Calculated properties

subsurface interstitial F under the Ru(10-10) surface, the most weakly bound atom of an adsorbed layer of 10.1 F atoms/nm² (7 per cell), with the others left on the surface, most stable site 2.15 to 4.3 Å deep | rev-vdW-DF2 | vibrational wavenumber of F in the frozen host (lowest of its three modes): 273 cm⁻¹ | wavenumber ν̃ of the second highest of three localised fluorine vibrations in a static lattice: 424 cm⁻¹ | ν$_{max}$(F) (highest of 3 modes, fixed host): 540 cm⁻¹
c-Si, F$_{i}$-Se$_{Si}$ complex, net spin 0 μB at charge +1 and 1 μB at charge 0 | DD-r2SCAN (remark: it has rearranged away from the named sites; such values missed their lab check) | emission linewidth at 0 K for electron capture by the +1 charge state: 0.02 eV | full width at half maximum of the emission band at 0 K for hole capture at charge 0: 0.03 eV
zinc-blende GaP, point defect Mn$_{Ga}$, charge 0, spin 2, about C3v symmetry, nucleus: P with 4 Ga at 2.35 to 2.36 Å, 5.95 Å from the atom with the most spin, mean of 6 alike | PBEsol on HSE06 geometries | spin density integrated over the atom's Voronoi cell: 0.009 electrons
freestanding (010)-oriented Hf$_{0.5}$Zr$_{0.5}$O$_2$ thin film 6 cation layers thick, cut from the ferroelectric orthorhombic Pca2_1 phase, polar axis c, Hf and Zr in alternate planes, with 4 H2O taken up on each face per 27 Å² cell | HSE06 on r2SCAN+rVV10 geometries (remark: not checked against measurements) | relative energy (references: bulk monoclinic P21/c and free H$_2$O, 0 K): -118.6 meV per cation
monoclinic HfO2 (P21/c), La on Hf's site next to interstitial Cu, charge +1, spin 1/2, about C1 symmetry, nucleus: O with 1 Cu at 1.91 Å and 3 Hf at 2.13 to 2.20 Å, 1.91 Å from the atom with the most spin | r2SCAN on HSE06 geometries | C$_Q$(¹⁷O): -3.42 MHz | spin density integrated over the atom's Voronoi cell: 0.109 electrons
RhAl (Pm-3m), Ga on Rh's site, rich limits set by the pure elements or spontaneous vacancies, ignoring other compounds | optB86b-vdW on r2SCAN geometries (remark: not checked against measurements) | dissolution energy of Ga from bulk Ga (Rh-rich): 3.06 eV | dissolution energy of Ga from bulk Ga (Al-rich): 1.33 eV
C (Fd$\bar{3}$m), point defect Zr$_{C}$, net spin 1 μB at charge +1 and 0 μB at charge 0 | HISS (remark: such values missed their lab check) | vertical emission energy for recombination of a conduction band electron with the defect in charge state +1: 4.96 eV | E$_{abs}$ for electron photoemission to the conduction band from q = 0 (vertical): 5.56 eV | vertical transition energy for radiative hole capture, initial charge state 0: 0.46 eV | vertical hole photoionization energy of the defect in charge state +1: 1.05 eV
HfS$_2$ (P$\bar{3}$m1), 1T polytype, in shear on (0001) along [2-1-10], other stresses relaxed | r2SCAN+rVV10 (remark: the indices depend on the axes' setting, which may be turned 180° about c from the usual one) | small-strain shear modulus: 10.3 GPa
a-InGaZnO (In:Ga:Zn = 3:2:1), O atom (bonded to 2 In and 1 Ga; 3.00 Å from the defect) at an O vacancy (charge +2; the missing O was bonded to 1 In, 1 Ga and 1 Zn; nearest metals Ga at 2.1 Å, Zn at 2.1 Å, In at 2.2 Å, Ga at 3.1 Å and Ga at 3.3 Å) | HSE06 on r2SCAN geometries (remark: such values missed their lab check; a learned potential made the glass) | electric quadrupole coupling constant C_Q of the O-17 nucleus: 5.26 MHz
α-cristobalite SiO$_2$(101) surface with 4.9 single silanol groups per nm², band of the Si-O stretch of O bonded to Hf and Si (mixed with the Hf-O stretch of O bonded to Hf and Si; one mode per cell) at the reacting site after the step O-HfCl3* + H2O2 → O-HfCl2(OOH)* + HCl (earlier: HfCl4 binds at O-H and loses Cl as HCl), 1.6 nm² cell | HSE06-D3(BJ) (remark: not checked against measurements; the product may have lower forms) | integrated IR absorption intensity per cell, polarised along the surface normal: 370 km/mol
amorphous InGaO_x (In/Ga = 1/1), O atom (neighbours Ga at 1.90 Å (which has 4 O), Ga at 1.96 Å (4 O), In at 2.13 Å (5 O)), defect-free, quenched sample 8, 1 eV broadening, energy scale calibrated to ZnO's measured peak | r2SCAN with a full core hole (remark: not checked against measurements; a learned potential made the glass) | σ$_{peak}$ (O K-edge absorption, 1st of 2 peaks): 1.03 Mb | σ$_{peak}$ (O K-edge, 2nd of 2 peaks): 1.19 Mb
reaction Hf(HN(CH3)2)(N(CH3)2)2Cp(NH)* → Hf(N(CH3)2)2Cp(NH)* + HN(CH3)2* on Hf/N-terminated HfN(100) | harmonic transition-state theory on r2SCAN+rVV10//rev-vdW-DF2 (remark: the same calculation in rev-vdW-DF2 missed its lab check on barriers; the barrier may be far too high, as the path may not begin at the reactant's lowest pose; no saddle, as the path falls straight to the products) | log₁₀ of the forward rate constant k$_f$ (s⁻¹) at 200 °C: 2.7 | log₁₀ of the forward rate constant k$_f$ (s⁻¹) at 300 °C: 4.3 | log₁₀ of the forward rate constant k$_f$ (s⁻¹) at 400 °C: 5.5 | lg(k$_{rev}$/s⁻¹) at 300 °C, site-normalised, unit coverages: -2.5
amorphous Ga-Zn oxide (Ga:Zn = 5:1), O atom (of a hydroxyl; neighbours Ga at 1.89 Å (which has 4 O), Zn at 2.02 Å (4 O), Zn at 2.20 Å (5 O); H at 1.007 Å; 1.01 Å from the defect) at interstitial H (charge +1; as a hydroxyl; nearest metals Ga at 2.4 Å, Zn at 2.5 Å, Zn at 2.5 Å, Ga at 2.6 Å and Ga at 2.8 Å) | r2SCAN with a full core hole (remark: such values missed their lab check; a learned potential made the glass) | ΔE$_{onset}$ (O K-edge XAS, relative to the same atom without the defect): 1.98 eV | ΔE$_{centroid}$ (O K-edge XAS, relative to the same atom without the defect): 0.98 eV
diamond-cubic Ge (Fd$\bar{3}$m), V$_{Ge}$-Ga$_{Ge}$ complex, in its lowest form at each charge | HSE06 hybrid DFT (remark: it may have changed its form) | change in defect formation energy at -2% biaxial strain in the (001) plane, most favorable orientation, charge state -2, Fermi level at the VBM: -633 meV
zircon-type ZrSiO$_4$, point defect Y$_{Zr}$, charge +1, spin 1, about C1 symmetry | PBEsol on HSE06 geometries | spin population summed over all O atoms: 2.06 electrons | spin population summed over all Si atoms: -0.02 electrons | spin population summed over all Y atoms: 0.00 electrons | spin population summed over all Zr atoms: -0.04 electrons
Al$_7$BN$_8$ (Cm), point defect Ag$_{Al}$, an ordered alloy, on the 4b site with 4 N neighbours at a mean 1.90 Å | r2SCAN with HSE06 band edges + a polaron self-interaction correction (remark: less sure for a partly filled d or f shell; may be too deep; the host's gap may be too narrow) | double acceptor level (-1/-2) above E$_v$: 2.60 eV | double acceptor level (-1/-2) below E$_c$: 2.49 eV
AlN(10$\bar{1}$0) fully covered with Al-NH$_2$ and N-H groups (one NH$_2$ per top Al, one H per top N), Ta atom (in H7N3Ta; bonded to 3 N, and to 2 N of the surface) of the adsorbed product of the step N-H* + N-Ta(NH2)4* → (N)2Ta(NH2)3* + NH3 (earlier: TaCl5 binds at N-H and loses Cl as HCl, then NH3 replaces the grafted group's Cl with NH2, releasing HCl (four times)), coverage 1.08 per nm² | PBEsol ΔSCF on r2SCAN+rVV10 geometries (remark: not checked against measurements; one NH2 had gained or lost an atom beforehand, which the equation doesn't show; the product may have lower forms; less sure for a transition metal in a compound) | E$_B$(Ta 4f7/2) − E$_B$(Ta 4f7/2 of Ta bonded to 5 Cl in gas-phase TaCl$_5$): -5.32 eV
amorphous InGaZnO4, reaction Ga-O + CH3OH → Ga-OCH3 + H-O of one molecule with one Ga-O bond, at one 1.84 Å bond picked for a low product, with the attacked Ga bonded to 4 O, and the leaving O to 2 Ga and 1 Zn at angles of 111° and 123° to the bond | rev-vdW-DF2 on r2SCAN+rVV10 geometries (remark: not checked against measurements; a learned potential made the glass; other bonds change too; the search is unsure in glasses with a metal) | encounter complex energy relative to the infinitely separated molecule and glass: 0.78 eV
gaseous Ta(CF3)Cl4, name: tetrachloro(trifluoromethyl)tantalum | binary-encounter-Bethe (BEB) theory on G0W0 levels//ωB97X-D3(BJ) (remark: not checked against measurements) | total electron ionization cross section at 100 eV: 21.5 Å² | total electron ionization cross section at 200 eV: 17.6 Å² | total electron ionization cross section at 500 eV: 10.7 Å² | total electron ionization cross section at 1000 eV: 6.55 Å²
a-InGaZnO (In:Ga:Zn = 3:1:2), O atom (neighbours Zn at 1.95 Å (which has 4 O), In at 2.06 Å (6 O), In at 2.08 Å (5 O)), defect-free, quenched sample 7, 1 eV broadening, energy scale calibrated to ZnO's measured peak | r2SCAN with half a core hole (remark: not checked against measurements; a learned potential made the glass) | σ$_{peak}$ (O K-edge absorption, 1st of 4 peaks): 0.83 Mb | σ$_{peak}$ (O K-edge, 2nd of 4 peaks): 0.89 Mb | maximum cross-section of the 3rd of 4 peaks in the O K-edge absorption spectrum: 0.88 Mb | O K-edge XAS peak cross-section (peak 4 of 4): 0.78 Mb
dissociation of adsorbed CNC(CH3)NC into adsorbed CNC(CH2)NC and H on Ni(111) | harmonic transition-state theory on optB88-vdW//rev-vdW-DF2 (remark: the same calculation in rev-vdW-DF2 missed its lab check on barriers) | log₁₀ of the forward rate constant k$_f$ (s⁻¹) at 200 °C: -4.2 | log₁₀ of the forward rate constant k$_f$ (s⁻¹) at 300 °C: -1.3 | log₁₀ of the forward rate constant k$_f$ (s⁻¹) at 400 °C: 0.8 | lg(k$_{rev}$/s⁻¹) at 300 °C, site-normalised, unit coverages: 3.7
ordered Mg$_{0.5}$Zn$_{0.5}$O (Pmc2$_1$), point defect Er$_{Zn}$, an ordered alloy, with the pure elements as reservoirs | HSE06 hybrid DFT (remark: the guest's 4f shell is frozen; not checked against measurements) | midgap formation energy: -4.45 eV | q minimizing the formation energy E$_f$(q) at E$_F$ = E$_g$/2 above the VBM: 1 e | defect formation energy ΔH$_D$,q (q = +1, E$_F$ = E$_V$): -6.38 eV
an O vacancy near the interface of amorphous HfO2 on amorphous SiO2 (model 2), 1.2 Å into the amorphous SiO2 from interface 1, total charge 0, reaction: Si-Si + HF → Si-F + H-Si | HISS (remark: one path at one site in one model; an end point may not be fully relaxed; may include a change elsewhere in the stack; the products have a lower arrangement; not checked against measurements) | back-reaction barrier, E$_b$,rev: 2.19 eV
pristine (001) facet of C54-type TiSi$_2$, C atom (in C6H18HfN3; bonded to 3 H and N; C-N 1.47 Å; one of 5 alike) of reacted HfCp(NMe2)3 (split into C6H18HfN3 (on Si and Ti) and C5H5 (on Ti)), coverage 0.64 per nm² | PBEsol ΔSCF on r2SCAN+rVV10 geometries (remark: not checked against measurements; the thin slab distorts; the surface is metastable, as it has a lower form; other products may be lower) | chemical shift ΔE$_b$ of the C 1s core level, vacuum-referenced by adding the adsorbate-free surface's work function, relative to C bound to 3 H and N in an isolated HfCp(NMe2)3 molecule: -1.42 eV